At the DFT-HSE06 level, a selenium self-interstitial in ordered Cd<sub>0.5</sub>Zn<sub>0.5</sub>Se (space group R3m, rhombohedral) shows an E(+1/0) - E<sub>VBM</sub> of 0.21 eV and an E<sub>CBM</sub> - E(+1/0) of 1.51 eV.